Simulation summary

According to ωB97M-V//r²SCAN+rVV10 with a CCSD(T) cluster correction, the etch step (*Si)2Si(OH)2 + H2O(g) → (*Si)Si(OH)3 + *SiH (H2O breaking the Si-Si back bond; once the site has reacted with 1 H2O) on dimer-reconstructed Si(100)-(2×1) surface with each dimer atom capped by one H (surface unit cell of 1.18 nm²) (remark: not checked against measurements) has an adsorption energy before reaction (negative if bound) of -0.45 eV and an energy change from the separated reactants to the product of -0.91 eV.

According to HSE06-D3(BJ)//r²SCAN+rVV10, the reaction BH3(g) → BH2* + H* (dissociative adsorption) at the two atoms of one dimer (bare Ge and bare Ge) on adsorbate-free Ge(001)-(2×1) (surface cell area 2.56 nm²) (remark: not checked against measurements) has an adsorption energy before reaction (negative if bound) of -1.45 eV.

According to RPBE//r²SCAN+rVV10, the etch step Cl2(g) → Cl (held as an anion, near the surface but with no covalent bond to it) + Cl (on the site's own Si and its neighbour Ge), with the surface's Si-Ge parted (the first reaction of Cl2 near the Si-Si back bond of (*Ge)(*GeCl)(*Si)SiCl) on Si0.5Ge0.5(100)-(2×1) slab with every dimer atom bonded to a single Cl (surface unit cell of 1.22 nm²) (remark: not checked against measurements; one random arrangement of the alloy) has an adsorption energy before reaction (negative if bound) of 0.12 eV and an energy change from the separated reactants to the product of 0.70 eV.

At the HSE06-D3(BJ)//r²SCAN+rVV10 with a ωB97M-V cluster correction level, the etch step (*O)3SiF + NH3(g) → (*O)2SiF(NH2) + *OH (NH3 breaking the Si-O back bond) on α-cristobalite SiO2(101) with 4.9 single silanols per nm² (1.63 nm² cell) (remark: not checked against measurements) shows a reactant adsorption energy (negative if bound) of -0.78 eV and an E_rxn (product minus isolated reactants) of 0.34 eV.

At the HSE06-D3(BJ)//r²SCAN+rVV10 level, the reaction C2H2(g) → C2H2* (addition to dangling bonds; one C atom bonds to each site) at two neighbouring atoms of a step's edge (bare Si and bare Si) on otherwise H-covered 4H-SiC(000-1) with bilayer steps (2.62 nm² cell) (remark: not checked against measurements; a structure isn't fully relaxed; its electronic state is in doubt) shows an adsorption energy before reaction (negative if bound) of -0.20 eV and an energy change on going from the separated reactants to the product of -4.34 eV.

At the r²SCAN+rVV10 level, the etch step *ZnF + HF(g) → *ZnF-F + H (on 1 O) (HF splitting its H-F bond) on fluorinated wurtzite ZnO(0001), with 5.6 bridging F per nm² (O–Zn = 1.93/1.93/1.93/1.98 Å for one O of the site before the step, 1.08 nm² supercell) (remark: not checked against measurements; the polar slab has an unscreened field) shows a reactant adsorption energy (negative if bound) of -1.02 eV and an E_rxn (product minus isolated reactants) of -0.38 eV.

According to rev-vdW-DF2//r²SCAN+rVV10, the ligand transfer O* + COCl2 → O-COCl* + Cl*, which hands Cl to a top Hf atom (originally bonded to 5 O) on pristine amorphous HfO2 surface (surface unit cell of 1.19 nm²) (remark: not checked against measurements; one patch of a glass that a learned potential made) has an adsorption energy before reaction (negative if bound) of -0.90 eV, an energy change from the separated reactants to the product of -2.89 eV and a ΔE_rxn (separated reactants → product, most favourable site found) of -3.35 eV.

At the HSE06-D3(BJ)//r²SCAN+rVV10 level, the etch step (*N)2(*NH)Si(OH) + HF(g) → (*N)2SiF(OH)···*NH2 (HF adding across the Si-N back bond (to *NH), with a neighbouring group of the surface as the proton's relay) on β-Si3N4(0001) with 6.0 × 10¹⁴ OH/cm² and 6.0 × 10¹⁴ NH/cm² (1.50 nm² supercell) (remark: not checked against measurements; the surface is metastable, as it has a lower form) shows a reactant adsorption energy (negative if bound) of -0.49 eV, an E_rxn (product minus isolated reactants) of 0.51 eV and a ΔE_rxn (separated reactants → product, best site found) of 0.42 eV.

According to r²SCAN+rVV10, the reaction GeH4(g) → GeH3* + H* (dissociative adsorption; GeH3 goes to the Ga atom and H to the N atom) at two bonded surface atoms (bare Ga and bare N) on pristine (11-20) facet of GaN (1.14 nm² surface cell) (remark: not checked against measurements) has a reactant adsorption energy (negative if bound) of -0.56 eV and a relative energy of the product (non-interacting reactants taken as zero) of -1.75 eV.